Within scalar-relativistic PBE0, a two-atom system of uncharged P and Sc in free space (lowest-lying state found, measured from the free-atom dissociation limit) (remark: not checked against measurements) is found to have an interaction energy (0.45 Å apart) of 962.1 eV, an interaction energy (0.5 Å apart) of 719.5 eV, an interaction energy (0.6 Å apart) of 434.8 eV, an interaction energy (0.7 Å apart) of 284.2 eV, an interaction energy (0.8 Å apart) of 187.7 eV and an interaction energy (0.9 Å apart) of 119.6 eV.
Within transition-state theory on RPBE//r2SCAN+rVV10, the reaction BH3(g) → BH2* + H* (dissociative adsorption; BH2 goes to the Ge atom and H to the Si atom) at the two atoms of one dimer (bare Ge and bare Si) on adsorbate-free Ge(001)-(2×1) (in-plane supercell area 2.56 nm²) (remark: r2SCAN+rVV10 missed its lab check on barriers) is found to have a log10 of the rate constant of crossing the barrier in s⁻¹ (from the adsorbed state, 300 °C) of 12.1.
Bis(ethylcyclopentadienyl)ruthenium adsorbed on a full inhibitor layer of (dimethylamino)trimethylsilane (bound by SiMe3(NMe2) → SiC5H14N* + ½ H2; 2.0 per nm²) on bare (110) face of tungsten (in-plane cell area 1.48 nm², pressure of the gas 10 Pa) was studied in transition-state theory on rev-vdW-DF2//r2SCAN+rVV10 (remark: not checked against measurements; with estimated vibrations), where its log10 of the equilibrium fractional coverage by the intact molecule, ignoring reactions (250 °C) equals -9.6.
Within r2SCAN+rVV10, dicobalt hexacarbonyl tert-butylacetylene adsorbed on fluorinated monoclinic HfO2(-111), with 18.3 F per nm² (coverage 0.76 × 10¹⁴ cm⁻², molecular state) (remark: the surface is metastable, as it has a lower form; a bond of the surface opens) is found to have a deformation energy of the surface of 0.37 eV, a deformation energy of the adsorbate of 0.08 eV, an interaction energy of the deformed adsorbate and surface of -1.42 eV and a nonlocal dispersion term of the adsorption energy of -0.68 eV.